Relaxed structures from a DFT study of these cases:
- atomic H on the Si-terminated hexagonal MoSi2(10-11) surface; 1.4 H atoms/nm²
- subsurface interstitial H under the Si-terminated hexagonal MoSi2(10-11) surface; 1.4 H atoms/nm²
- inward diffusion of H at the Si-terminated hexagonal MoSi2(10-11) surface; 1.4 H atoms/nm²
- outward diffusion of H at the Si-terminated hexagonal MoSi2(10-11) surface; 1.4 H atoms/nm²
- the transition state for diffusion of H into the Si-terminated hexagonal MoSi2(10-11) surface; 1.4 H atoms/nm²

They can include metastable forms, forms that only their symmetry keeps from distorting, and reference structures, such as a clean host or a free molecule. Many lattices were held, and may come from another functional. Learned potentials proposed many of the starting structures, and made any amorphous part.

A slab (1 H, 18 Mo and 40 Si atoms), relaxed in rev-vdW-DF2 with the first 18 atoms held:
59
Lattice="8.0505 0 0 -2.6412 8.8361 0 0 0 23.8" pbc="T T F"
Si 4.406 2.539 5.5
Si 6.859 3.272 5.518
Si 3.085 6.957 5.5
Si 5.538 7.69 5.518
Si 1.932 0.578 6.096
Si 0.611 4.996 6.096
Mo 4.406 0.114 6.648
Si 6.879 0.835 6.639
Mo 3.085 4.532 6.648
Si 5.559 5.253 6.639
Mo 0.622 2.592 7.217
Mo -0.699 7.01 7.217
Si 3.085 2.107 7.795
Mo 5.548 2.862 7.786
Si 1.764 6.525 7.795
Mo 4.228 7.28 7.786
Si 0.632 0.189 8.338
Si -0.689 4.607 8.338
Si 5.499 0.478 8.894
Si 1.75 4.174 8.872
Si 4.179 4.897 8.892
Si 0.428 8.592 8.873
Si 7.309 2.182 9.499
Si 5.991 6.602 9.499
Si 4.209 2.441 10.048
Si 2.886 6.862 10.046
Mo 1.73 1.719 10.074
Mo 0.41 6.135 10.076
Mo 5.979 4.21 10.607
Mo 4.66 8.629 10.607
Mo 4.183 0.044 11.189
Si 0.401 3.707 11.209
Mo 2.865 4.46 11.19
Si -0.919 8.126 11.213
Si 5.967 1.781 11.749
Si 4.643 6.198 11.735
Si 0.355 1.35 12.325
Si -0.972 5.762 12.328
Si 2.826 2.094 12.383
Si 1.493 6.51 12.383
Si 4.612 3.83 13.022
Si 3.279 8.238 13.006
Mo -0.975 3.332 13.386
Mo -2.312 7.74 13.38
Si 1.484 4.055 13.515
Si 0.171 8.468 13.532
Mo 4.633 1.382 14.074
Mo 3.297 5.788 14.059
Mo 1.441 1.632 14.549
Mo 0.118 6.077 14.545
Si 7.085 0.848 14.765
Si 5.758 5.374 14.786
Si 3.228 3.36 15.162
Si 1.946 7.771 15.167
Si 5.773 3.108 15.729
Si 0.063 3.306 15.776
Si 4.501 7.457 15.774
Si -1.19 8.024 15.753
H 0.358 4.866 16.137

A slab (1 H, 18 Mo and 40 Si atoms), relaxed in rev-vdW-DF2 with the first 18 atoms held:
59
Lattice="8.0505 0 0 -2.6412 8.8361 0 0 0 23.8" pbc="T T F"
Si 4.406 2.539 5.5
Si 6.859 3.272 5.518
Si 3.085 6.957 5.5
Si 5.538 7.69 5.518
Si 1.932 0.578 6.096
Si 0.611 4.996 6.096
Mo 4.406 0.114 6.648
Si 6.879 0.835 6.639
Mo 3.085 4.532 6.648
Si 5.559 5.253 6.639
Mo 0.622 2.592 7.217
Mo -0.699 7.01 7.217
Si 3.085 2.107 7.795
Mo 5.548 2.862 7.786
Si 1.764 6.525 7.795
Mo 4.228 7.28 7.786
Si 0.632 0.189 8.338
Si -0.689 4.607 8.338
Si 5.498 0.476 8.892
Si 1.748 4.175 8.869
Si 4.182 4.894 8.891
Si 0.428 8.592 8.871
Si 7.306 2.177 9.496
Si 5.991 6.601 9.5
Si 4.21 2.442 10.045
Si 2.887 6.863 10.045
Mo 1.731 1.722 10.077
Mo 0.408 6.135 10.074
Mo 5.982 4.209 10.624
Mo 4.663 8.633 10.608
Mo 4.188 0.042 11.181
Si 0.388 3.704 11.199
Mo 2.86 4.466 11.184
Si -0.917 8.124 11.212
Si 4.649 6.203 11.738
Si 5.969 1.785 11.751
Si 0.349 1.346 12.343
Si -0.966 5.761 12.339
Si 2.821 2.093 12.376
Si 1.501 6.527 12.381
Si 4.61 3.835 12.998
Si 3.295 8.244 13.008
Mo -0.984 3.314 13.438
Si 1.524 4.069 13.442
Mo -2.304 7.74 13.376
Si 0.164 8.48 13.523
Mo 4.613 1.369 14.04
Mo 3.312 5.803 14.069
Mo 1.449 1.654 14.55
Mo 0.141 6.08 14.547
Si 7.097 0.883 14.77
Si 5.79 5.352 14.802
Si 3.265 3.357 15.182
Si 1.945 7.793 15.155
Si 0.428 3.746 15.631
Si 5.711 3.062 15.657
Si -1.166 8.042 15.739
Si 4.537 7.477 15.758
H 6.35 2.858 17.017

A slab (1 H, 18 Mo and 40 Si atoms), relaxed in rev-vdW-DF2 with the first 18 atoms held:
59
Lattice="8.0505 0 0 -2.6412 8.8361 0 0 0 23.8" pbc="T T F"
Si 4.406 2.539 5.5
Si 6.859 3.272 5.518
Si 3.085 6.957 5.5
Si 5.538 7.69 5.518
Si 1.932 0.578 6.096
Si 0.611 4.996 6.096
Mo 4.406 0.114 6.648
Si 6.879 0.835 6.639
Mo 3.085 4.532 6.648
Si 5.559 5.253 6.639
Mo 0.622 2.592 7.217
Mo -0.699 7.01 7.217
Si 3.085 2.107 7.795
Mo 5.548 2.862 7.786
Si 1.764 6.525 7.795
Mo 4.228 7.28 7.786
Si 0.632 0.189 8.338
Si -0.689 4.607 8.338
Si 5.499 0.478 8.893
Si 1.748 4.174 8.871
Si 4.179 4.896 8.893
Si 0.428 8.592 8.872
Si 7.311 2.184 9.499
Si 5.991 6.602 9.5
Si 4.205 2.444 10.046
Si 2.888 6.86 10.045
Mo 1.73 1.717 10.075
Mo 0.411 6.139 10.078
Mo 5.982 4.212 10.605
Mo 4.659 8.627 10.608
Mo 4.183 0.042 11.188
Si 0.402 3.707 11.213
Mo 2.863 4.461 11.184
Si -0.92 8.128 11.219
Si 5.962 1.782 11.734
Si 4.644 6.195 11.74
Si 0.349 1.347 12.331
Si -0.973 5.762 12.334
Si 2.812 2.091 12.384
Si 1.5 6.523 12.382
Si 4.602 3.815 13.009
Si 3.298 8.252 13.001
Mo -0.991 3.322 13.379
Mo -2.301 7.738 13.388
Si 1.481 4.063 13.53
Si 0.161 8.475 13.55
Mo 3.302 5.79 14.048
Mo 4.618 1.373 14.061
Mo 1.436 1.664 14.549
Mo 0.106 6.064 14.569
Si 7.077 0.927 14.791
Si 5.752 5.3 14.768
Si 1.989 7.773 15.132
Si 3.26 3.361 15.166
Si 0.126 3.608 15.748
Si 4.47 7.449 15.739
Si 5.822 3.055 15.758
Si -1.346 8.18 15.781
H -0.336 6.904 16.187

A slab (1 H, 18 Mo and 40 Si atoms), relaxed in rev-vdW-DF2 with the first 18 atoms held:
59
Lattice="8.0505 0 0 -2.6412 8.8361 0 0 0 23.8" pbc="T T F"
Si 4.406 2.539 5.5
Si 6.859 3.272 5.518
Si 3.085 6.957 5.5
Si 5.538 7.69 5.518
Si 1.932 0.578 6.096
Si 0.611 4.996 6.096
Mo 4.406 0.114 6.648
Si 6.879 0.835 6.639
Mo 3.085 4.532 6.648
Si 5.559 5.253 6.639
Mo 0.622 2.592 7.217
Mo -0.699 7.01 7.217
Si 3.085 2.107 7.795
Mo 5.548 2.862 7.786
Si 1.764 6.525 7.795
Mo 4.228 7.28 7.786
Si 0.632 0.189 8.338
Si -0.689 4.607 8.338
Si 5.5 0.475 8.892
Si 1.746 4.177 8.866
Si 4.177 4.895 8.893
Si 0.427 8.591 8.871
Si 7.31 2.182 9.499
Si 5.983 6.597 9.507
Si 4.208 2.444 10.04
Mo 1.731 1.717 10.067
Mo 0.405 6.141 10.078
Si 2.891 6.857 10.051
Mo 5.977 4.21 10.617
Mo 4.658 8.626 10.616
Mo 4.182 0.045 11.187
Si 0.406 3.71 11.207
Mo 2.852 4.466 11.168
Si -0.923 8.12 11.213
Si 5.971 1.777 11.734
Si 4.65 6.189 11.778
Si 0.366 1.337 12.324
Si -0.959 5.771 12.347
Si 2.808 2.096 12.368
Si 1.505 6.52 12.392
Si 4.571 3.814 12.96
Si 3.29 8.257 13.018
Mo -0.956 3.319 13.36
Mo -2.3 7.75 13.413
Si 1.509 4.084 13.533
Si 0.187 8.495 13.504
H 5.847 4.372 13.997
Mo 4.64 1.387 14.05
Mo 3.331 5.811 14.058
Mo 1.461 1.687 14.538
Mo 0.118 6.09 14.569
Si 7.121 0.941 14.766
Si 3.32 3.4 15.15
Si 5.753 5.819 15.249
Si 1.916 7.775 15.179
Si 0.134 3.654 15.722
Si -1.108 8.106 15.747
Si 5.868 2.971 15.757
Si 4.39 7.639 15.871

A slab (1 H, 18 Mo and 40 Si atoms), relaxed in rev-vdW-DF2 with the first 18 atoms held:
59
Lattice="8.0505 0 0 -2.6412 8.8361 0 0 0 23.8" pbc="T T F"
Si 4.406 2.539 5.5
Si 6.859 3.272 5.518
Si 3.085 6.957 5.5
Si 5.538 7.69 5.518
Si 1.932 0.578 6.096
Si 0.611 4.996 6.096
Mo 4.406 0.114 6.648
Si 6.879 0.835 6.639
Mo 3.085 4.532 6.648
Si 5.559 5.253 6.639
Mo 0.622 2.592 7.217
Mo -0.699 7.01 7.217
Si 3.085 2.107 7.795
Mo 5.548 2.862 7.786
Si 1.764 6.525 7.795
Mo 4.228 7.28 7.786
Si 0.632 0.189 8.338
Si -0.689 4.607 8.338
Si 5.499 0.477 8.893
Si 1.748 4.174 8.873
Si 4.177 4.898 8.893
Si 0.428 8.593 8.872
Si 7.303 2.183 9.502
Si 5.988 6.598 9.501
Si 2.882 6.866 10.05
Mo 1.731 1.725 10.07
Si 4.21 2.438 10.054
Mo 0.41 6.132 10.071
Mo 5.973 4.205 10.61
Mo 4.666 8.631 10.608
Mo 4.183 0.039 11.184
Si 0.391 3.72 11.206
Mo 2.862 4.465 11.2
Si -0.915 8.12 11.203
Si 4.635 6.194 11.733
Si 5.95 1.764 11.775
Si 0.347 1.393 12.274
Si -0.961 5.752 12.319
Si 2.816 2.095 12.392
Si 1.51 6.533 12.39
Si 4.589 3.841 13.043
Si 3.304 8.277 13.071
Mo -2.295 7.699 13.347
Mo 7.04 3.321 13.397
Si 1.48 4.069 13.514
Si 0.16 8.48 13.523
H -0.027 0.528 14.041
Mo 4.604 1.381 14.058
Mo 3.29 5.806 14.1
Mo 1.373 1.638 14.529
Mo 0.118 6.073 14.535
Si 5.774 5.369 14.778
Si 3.21 3.362 15.195
Si 1.9 7.81 15.173
Si 6.954 1.213 15.324
Si 0.139 3.628 15.729
Si 4.506 7.563 15.714
Si -1.181 7.983 15.746
Si 5.689 3.155 15.827

A slab (1 H, 18 Mo and 40 Si atoms), relaxed in rev-vdW-DF2 with the first 18 atoms held:
59
Lattice="8.0505 0 0 -2.6412 8.8361 0 0 0 23.8" pbc="T T F"
Si 4.406 2.539 5.5
Si 6.859 3.272 5.518
Si 3.085 6.957 5.5
Si 5.538 7.69 5.518
Si 1.932 0.578 6.096
Si 0.611 4.996 6.096
Mo 4.406 0.114 6.648
Si 6.879 0.835 6.639
Mo 3.085 4.532 6.648
Si 5.559 5.253 6.639
Mo 0.622 2.592 7.217
Mo -0.699 7.01 7.217
Si 3.085 2.107 7.795
Mo 5.548 2.862 7.786
Si 1.764 6.525 7.795
Mo 4.228 7.28 7.786
Si 0.632 0.189 8.338
Si -0.689 4.607 8.338
Si 5.501 0.477 8.893
Si 1.749 4.173 8.872
Si 4.179 4.898 8.892
Si 0.426 8.593 8.875
Si 7.312 2.185 9.499
Si 5.993 6.601 9.499
Si 4.207 2.44 10.046
Si 2.88 6.864 10.044
Mo 1.73 1.716 10.071
Mo 0.408 6.134 10.08
Mo 5.977 4.21 10.613
Mo 4.664 8.625 10.607
Mo 4.184 0.047 11.195
Si 0.407 3.712 11.209
Mo 2.874 4.46 11.179
Si -0.922 8.117 11.225
Si 5.981 1.767 11.733
Si 4.645 6.22 11.719
Si 0.343 1.344 12.337
Si 2.798 2.074 12.379
Si -0.974 5.757 12.367
Si 1.493 6.521 12.384
Si 4.6 3.74 12.952
Si 3.286 8.262 13.031
Mo -0.97 3.311 13.354
Mo -2.314 7.747 13.406
Si 1.487 4.062 13.519
Si 0.186 8.482 13.532
H 4.968 5.18 13.852
Mo 3.309 5.795 14.021
Mo 4.635 1.401 14.098
Mo 1.455 1.665 14.543
Mo 0.144 6.075 14.567
Si 7.112 0.94 14.78
Si 3.227 3.377 15.177
Si 1.944 7.767 15.195
Si 5.872 5.619 15.379
Si 5.85 3.172 15.691
Si 0.161 3.62 15.723
Si -1.117 8.07 15.74
Si 4.447 7.516 15.811

A slab (1 H, 18 Mo and 40 Si atoms), relaxed in rev-vdW-DF2 with the first 18 atoms held:
59
Lattice="8.0505 0 0 -2.6412 8.8361 0 0 0 23.8" pbc="T T F"
Si 4.406 2.539 5.5
Si 6.859 3.272 5.518
Si 3.085 6.957 5.5
Si 5.538 7.69 5.518
Si 1.932 0.578 6.096
Si 0.611 4.996 6.096
Mo 4.406 0.114 6.648
Si 6.879 0.835 6.639
Mo 3.085 4.532 6.648
Si 5.559 5.253 6.639
Mo 0.622 2.592 7.217
Mo -0.699 7.01 7.217
Si 3.085 2.107 7.795
Mo 5.548 2.862 7.786
Si 1.764 6.525 7.795
Mo 4.228 7.28 7.786
Si 0.632 0.189 8.338
Si -0.689 4.607 8.338
Si 5.52 0.457 8.885
Si 1.751 4.173 8.883
Si 4.178 4.908 8.889
Si 0.429 8.587 8.878
Si 7.324 2.183 9.499
Si 5.996 6.607 9.503
Si 4.229 2.374 9.982
Mo 1.746 1.73 10.085
Mo 0.413 6.138 10.083
Si 2.886 6.867 10.059
Mo 5.99 4.211 10.589
Mo 4.671 8.634 10.614
Mo 4.191 0.055 11.199
Si 0.407 3.718 11.225
Mo 2.875 4.479 11.217
Si -0.911 8.128 11.228
H 4.469 3.579 11.473
Si 5.99 1.766 11.762
Si 4.652 6.227 11.755
Si 0.352 1.351 12.345
Si 2.797 2.088 12.423
Si -0.976 5.763 12.355
Si 1.496 6.521 12.403
Si 3.283 8.256 13.053
Si 4.609 3.846 13.293
Mo -0.988 3.335 13.384
Mo -2.307 7.746 13.397
Si 1.492 4.064 13.558
Si 0.167 8.485 13.551
Mo 4.62 1.387 14.091
Mo 3.299 5.81 14.099
Mo 1.426 1.653 14.566
Mo 0.128 6.078 14.562
Si 7.085 0.939 14.818
Si 5.794 5.429 14.908
Si 1.919 7.8 15.204
Si 3.181 3.362 15.293
Si 5.82 3.093 15.774
Si 0.126 3.629 15.751
Si 4.5 7.516 15.778
Si -1.18 8.034 15.768

A slab (1 H, 18 Mo and 40 Si atoms), relaxed in rev-vdW-DF2 with the first 18 atoms held:
59
Lattice="8.0505 0 0 -2.6412 8.8361 0 0 0 23.8" pbc="T T F"
Si 4.406 2.539 5.5
Si 6.859 3.272 5.518
Si 3.085 6.957 5.5
Si 5.538 7.69 5.518
Si 1.932 0.578 6.096
Si 0.611 4.996 6.096
Mo 4.406 0.114 6.648
Si 6.879 0.835 6.639
Mo 3.085 4.532 6.648
Si 5.559 5.253 6.639
Mo 0.622 2.592 7.217
Mo -0.699 7.01 7.217
Si 3.085 2.107 7.795
Mo 5.548 2.862 7.786
Si 1.764 6.525 7.795
Mo 4.228 7.28 7.786
Si 0.632 0.189 8.338
Si -0.689 4.607 8.338
Si 5.5 0.483 8.894
Si 1.748 4.172 8.874
Si 4.183 4.894 8.885
Si 0.431 8.593 8.877
Si 7.317 2.184 9.498
Si 6.015 6.606 9.468
Si 2.879 6.871 10.026
Mo 1.731 1.716 10.081
Si 4.208 2.445 10.051
Mo 0.423 6.136 10.092
Mo 5.99 4.212 10.6
Mo 4.66 8.626 10.605
Mo 4.184 0.05 11.204
Si 0.408 3.71 11.223
Mo 2.89 4.448 11.183
Si -0.923 8.132 11.224
Si 5.966 1.786 11.739
Si 4.749 6.22 11.652
Si 0.342 1.346 12.338
H 2.999 5.954 12.292
Si 2.814 2.094 12.397
Si -0.986 5.727 12.361
Si 1.342 6.625 12.44
Si 4.607 3.819 13.053
Si 3.287 8.284 13.056
Mo 7.054 3.32 13.385
Mo 5.722 7.73 13.38
Si 1.465 4.048 13.561
Si 0.13 8.512 13.597
Mo 4.616 1.386 14.09
Mo 3.277 5.795 14.077
Mo 1.422 1.652 14.56
Mo 0.102 6.072 14.565
Si 7.082 0.942 14.822
Si 5.753 5.358 14.821
Si 3.235 3.356 15.192
Si 1.923 7.783 15.209
Si 5.818 3.091 15.762
Si 0.123 3.61 15.766
Si 4.483 7.49 15.76
Si -1.213 8.022 15.773

A slab (1 H, 18 Mo and 40 Si atoms), relaxed in rev-vdW-DF2 with the first 18 atoms held:
59
Lattice="8.0505 0 0 -2.6412 8.8361 0 0 0 23.8" pbc="T T F"
Si 4.406 2.539 5.5
Si 6.859 3.272 5.518
Si 3.085 6.957 5.5
Si 5.538 7.69 5.518
Si 1.932 0.578 6.096
Si 0.611 4.996 6.096
Mo 4.406 0.114 6.648
Si 6.879 0.835 6.639
Mo 3.085 4.532 6.648
Si 5.559 5.253 6.639
Mo 0.622 2.592 7.217
Mo -0.699 7.01 7.217
Si 3.085 2.107 7.795
Mo 5.548 2.862 7.786
Si 1.764 6.525 7.795
Mo 4.228 7.28 7.786
Si 0.632 0.189 8.338
Si -0.689 4.607 8.338
Si 5.505 0.481 8.879
Si 1.748 4.174 8.876
Si 4.178 4.887 8.895
Si 0.431 8.589 8.868
Si 7.317 2.186 9.501
Si 5.984 6.586 9.482
Si 2.897 6.853 10.048
Mo 1.738 1.7 10.092
Si 4.216 2.446 10.051
Mo 0.415 6.148 10.077
Mo 5.995 4.219 10.615
Mo 4.641 8.633 10.602
Mo 4.22 0.049 11.172
Si 0.408 3.702 11.226
Mo 2.868 4.459 11.195
Si -0.988 8.116 11.157
Si 5.982 1.789 11.743
Si 4.656 6.198 11.751
Si -0.951 5.792 12.347
H 0.366 8.318 12.289
Si 0.369 1.33 12.352
Si 2.825 2.092 12.408
Si 1.525 6.477 12.396
Si 4.616 3.817 13.026
Si 3.282 8.247 13.027
Mo -0.985 3.324 13.39
Mo -2.312 7.75 13.401
Si 1.488 4.054 13.549
Si 0.088 8.5 14.011
Mo 4.627 1.381 14.092
Mo 3.319 5.779 14.061
Mo 1.428 1.682 14.588
Mo 0.124 6.057 14.578
Si 7.091 0.947 14.781
Si 5.778 5.326 14.793
Si 3.256 3.374 15.188
Si 2.02 7.717 15.219
Si 4.469 7.466 15.721
Si 5.822 3.06 15.758
Si 0.123 3.629 15.778
Si -1.286 7.911 15.942

A slab (1 H, 18 Mo and 40 Si atoms), relaxed in rev-vdW-DF2 with the first 18 atoms held:
59
Lattice="8.0505 0 0 -2.6412 8.8361 0 0 0 23.8" pbc="T T F"
Si 4.406 2.539 5.5
Si 6.859 3.272 5.518
Si 3.085 6.957 5.5
Si 5.538 7.69 5.518
Si 1.932 0.578 6.096
Si 0.611 4.996 6.096
Mo 4.406 0.114 6.648
Si 6.879 0.835 6.639
Mo 3.085 4.532 6.648
Si 5.559 5.253 6.639
Mo 0.622 2.592 7.217
Mo -0.699 7.01 7.217
Si 3.085 2.107 7.795
Mo 5.548 2.862 7.786
Si 1.764 6.525 7.795
Mo 4.228 7.28 7.786
Si 0.632 0.189 8.338
Si -0.689 4.607 8.338
Si 5.5 0.478 8.893
Si 1.749 4.174 8.87
Si 4.18 4.896 8.892
Si 0.428 8.592 8.875
Si 7.31 2.182 9.498
Si 5.99 6.602 9.5
Si 4.208 2.442 10.046
Si 2.889 6.862 10.045
Mo 1.731 1.718 10.074
Mo 0.409 6.137 10.077
Mo 5.98 4.211 10.605
Mo 4.662 8.629 10.613
Mo 4.187 0.044 11.191
Si 0.399 3.706 11.21
Mo 2.862 4.463 11.183
Si -0.919 8.126 11.218
Si 5.969 1.781 11.742
Si 4.648 6.199 11.738
Si 0.348 1.345 12.333
Si -0.953 5.767 12.335
Si 2.812 2.083 12.382
Si 1.52 6.528 12.364
Si 4.586 3.803 12.983
Si 3.3 8.255 13.029
Mo -0.993 3.344 13.384
Mo -2.295 7.722 13.393
Si 1.489 4.062 13.52
Si 0.179 8.475 13.539
Mo 4.637 1.386 14.066
Mo 3.285 5.797 14.054
Mo 1.443 1.654 14.537
Mo 0.109 6.058 14.589
Si 5.711 5.278 14.715
Si 7.095 0.927 14.813
Si 3.25 3.36 15.168
Si 1.945 7.761 15.183
Si 0.163 3.56 15.729
Si -1.179 8.112 15.749
Si 5.829 3.06 15.763
Si 4.529 7.5 15.765
H -1.096 5.753 15.913

A slab (1 H, 18 Mo and 40 Si atoms), relaxed in rev-vdW-DF2 with the first 18 atoms held:
59
Lattice="8.0505 0 0 -2.6412 8.8361 0 0 0 23.8" pbc="T T F"
Si 4.406 2.539 5.5
Si 6.859 3.272 5.518
Si 3.085 6.957 5.5
Si 5.538 7.69 5.518
Si 1.932 0.578 6.096
Si 0.611 4.996 6.096
Mo 4.406 0.114 6.648
Si 6.879 0.835 6.639
Mo 3.085 4.532 6.648
Si 5.559 5.253 6.639
Mo 0.622 2.592 7.217
Mo -0.699 7.01 7.217
Si 3.085 2.107 7.795
Mo 5.548 2.862 7.786
Si 1.764 6.525 7.795
Mo 4.228 7.28 7.786
Si 0.632 0.189 8.338
Si -0.689 4.607 8.338
Si 5.498 0.477 8.893
Si 1.75 4.174 8.874
Si 4.18 4.898 8.891
Si 0.427 8.592 8.875
Si 7.309 2.18 9.495
Si 5.993 6.602 9.499
Si 4.208 2.445 10.046
Si 2.881 6.861 10.048
Mo 1.73 1.717 10.071
Mo 0.41 6.136 10.08
Mo 5.981 4.213 10.605
Mo 4.66 8.627 10.608
Mo 4.182 0.043 11.192
Si 0.396 3.707 11.194
Mo 2.869 4.464 11.191
Si -0.922 8.12 11.221
Si 5.97 1.779 11.735
Si 4.653 6.203 11.717
Si 0.352 1.345 12.327
Si 2.825 2.09 12.373
Si -0.96 5.759 12.35
Si 1.497 6.518 12.396
Si 4.618 3.844 13.019
Si 3.283 8.248 13.03
Mo -0.983 3.324 13.371
Mo 5.726 7.722 13.393
Si 1.487 4.021 13.474
Si 0.158 8.475 13.539
Mo 4.63 1.392 14.049
Mo 3.267 5.78 14.095
Mo 1.444 1.649 14.541
Mo 0.163 6.067 14.583
Si 7.099 0.936 14.805
Si 5.772 5.371 14.812
Si 3.269 3.328 15.146
Si 1.923 7.891 15.206
H 1.88 5.562 15.396
Si 5.817 3.087 15.733
Si 0.113 3.554 15.748
Si 4.474 7.472 15.783
Si -1.203 8.029 15.767

A slab (1 H, 18 Mo and 40 Si atoms), relaxed in rev-vdW-DF2 with the first 18 atoms held:
59
Lattice="8.0505 0 0 -2.6412 8.8361 0 0 0 23.8" pbc="T T F"
Si 4.406 2.539 5.5
Si 6.859 3.272 5.518
Si 3.085 6.957 5.5
Si 5.538 7.69 5.518
Si 1.932 0.578 6.096
Si 0.611 4.996 6.096
Mo 4.406 0.114 6.648
Si 6.879 0.835 6.639
Mo 3.085 4.532 6.648
Si 5.559 5.253 6.639
Mo 0.622 2.592 7.217
Mo -0.699 7.01 7.217
Si 3.085 2.107 7.795
Mo 5.548 2.862 7.786
Si 1.764 6.525 7.795
Mo 4.228 7.28 7.786
Si 0.632 0.189 8.338
Si -0.689 4.607 8.338
Si 5.5 0.475 8.891
Si 1.746 4.176 8.87
Si 4.177 4.895 8.893
Si 0.428 8.592 8.868
Si 7.311 2.183 9.5
Si 5.986 6.599 9.503
Si 4.208 2.44 10.043
Si 2.888 6.859 10.047
Mo 1.733 1.719 10.071
Mo 0.405 6.135 10.078
Mo 5.975 4.209 10.619
Mo 4.661 8.628 10.608
Mo 4.183 0.036 11.179
Si 0.402 3.71 11.215
Mo 2.855 4.467 11.176
Si -0.92 8.122 11.209
Si 5.967 1.771 11.734
Si 4.647 6.196 11.757
Si 0.36 1.352 12.327
Si 2.818 2.101 12.372
Si -0.976 5.758 12.353
Si 1.496 6.508 12.387
Si 4.592 3.835 12.984
Si 3.285 8.237 13.012
Mo -0.98 3.306 13.388
Mo -2.301 7.763 13.386
Si 1.517 4.067 13.533
Si 0.181 8.475 13.509
Mo 4.621 1.353 14.031
Mo 3.333 5.799 14.068
Mo 1.467 1.666 14.54
H 5.909 3.981 14.593
Mo 0.125 6.07 14.563
Si 7.118 0.937 14.749
Si 5.752 5.774 15.044
Si 3.32 3.355 15.17
Si 1.926 7.768 15.171
Si 0.179 3.615 15.721
Si -1.133 8.065 15.753
Si 5.849 2.81 15.873
Si 4.436 7.625 15.851

A slab (1 H, 18 Mo and 40 Si atoms), relaxed in rev-vdW-DF2 with the first 18 atoms held:
59
Lattice="8.0505 0 0 -2.6412 8.8361 0 0 0 23.8" pbc="T T F"
Si 4.406 2.539 5.5
Si 6.859 3.272 5.518
Si 3.085 6.957 5.5
Si 5.538 7.69 5.518
Si 1.932 0.578 6.096
Si 0.611 4.996 6.096
Mo 4.406 0.114 6.648
Si 6.879 0.835 6.639
Mo 3.085 4.532 6.648
Si 5.559 5.253 6.639
Mo 0.622 2.592 7.217
Mo -0.699 7.01 7.217
Si 3.085 2.107 7.795
Mo 5.548 2.862 7.786
Si 1.764 6.525 7.795
Mo 4.228 7.28 7.786
Si 0.632 0.189 8.338
Si -0.689 4.607 8.338
Si 5.503 0.474 8.891
Si 1.747 4.176 8.87
Si 4.176 4.894 8.895
Si 0.428 8.593 8.869
Si 7.313 2.184 9.497
Si 5.985 6.597 9.501
Si 4.206 2.446 10.038
Si 2.894 6.857 10.045
Mo 1.728 1.716 10.072
Mo 0.408 6.14 10.079
Mo 5.985 4.215 10.614
Mo 4.663 8.623 10.627
Mo 4.182 0.044 11.181
Si 0.403 3.707 11.212
Mo 2.862 4.46 11.178
Si -0.934 8.121 11.216
Si 5.97 1.783 11.718
Si 4.651 6.205 11.779
Si 0.38 1.344 12.329
Si -0.971 5.774 12.335
Si 2.824 2.106 12.37
Si 1.504 6.5 12.38
Si 4.616 3.824 12.988
Si 3.3 8.237 12.983
Mo -0.982 3.301 13.38
Si 1.494 4.056 13.528
Mo -2.294 7.763 13.476
Si 0.207 8.476 13.459
Mo 4.623 1.373 14.039
Mo 3.313 5.787 14.035
Mo 0.129 6.054 14.54
Si 7.054 1.03 14.613
Mo 1.488 1.653 14.554
Si 5.796 5.259 14.748
H 4.452 7.097 14.903
Si 1.949 7.769 15.143
Si 3.257 3.364 15.153
Si 0.154 3.63 15.743
Si -0.765 8.125 15.7
Si 5.828 3.04 15.771
Si 5.075 8.39 16.27

A slab (1 H, 18 Mo and 40 Si atoms), relaxed in rev-vdW-DF2 with the first 18 atoms held:
59
Lattice="8.0505 0 0 -2.6412 8.8361 0 0 0 23.8" pbc="T T F"
Si 4.406 2.539 5.5
Si 6.859 3.272 5.518
Si 3.085 6.957 5.5
Si 5.538 7.69 5.518
Si 1.932 0.578 6.096
Si 0.611 4.996 6.096
Mo 4.406 0.114 6.648
Si 6.879 0.835 6.639
Mo 3.085 4.532 6.648
Si 5.559 5.253 6.639
Mo 0.622 2.592 7.217
Mo -0.699 7.01 7.217
Si 3.085 2.107 7.795
Mo 5.548 2.862 7.786
Si 1.764 6.525 7.795
Mo 4.228 7.28 7.786
Si 0.632 0.189 8.338
Si -0.689 4.607 8.338
Si 5.502 0.475 8.894
Si 1.747 4.175 8.868
Si 4.176 4.896 8.893
Si 0.428 8.593 8.875
Si 7.31 2.184 9.501
Si 5.983 6.597 9.502
Si 4.206 2.445 10.043
Si 2.893 6.858 10.048
Mo 1.726 1.715 10.071
Mo 0.408 6.143 10.075
Mo 5.984 4.214 10.609
Mo 4.66 8.625 10.624
Mo 4.185 0.047 11.193
Si 0.401 3.71 11.213
Mo 2.862 4.455 11.169
Si -0.943 8.12 11.216
Si 5.966 1.783 11.733
Si 4.642 6.207 11.771
Si 0.367 1.356 12.325
Si -0.983 5.771 12.339
Si 2.829 2.106 12.377
Si 1.491 6.508 12.376
Si 4.614 3.835 13.011
Si 3.306 8.228 13.028
Mo -0.992 3.316 13.379
Si 0.187 8.486 13.439
Si 1.487 4.055 13.523
Mo -2.291 7.754 13.455
Mo 3.267 5.774 14.038
Mo 4.629 1.376 14.075
Mo 1.477 1.64 14.545
Mo 0.132 6.067 14.53
Si 7.054 1.031 14.644
Si 5.744 5.399 14.771
Si 3.244 3.366 15.145
Si 1.924 7.752 15.146
H 3.328 6.791 15.598
Si 0.174 3.639 15.735
Si -0.739 8.134 15.697
Si 5.853 3.168 15.758
Si 5.112 8.345 16.215
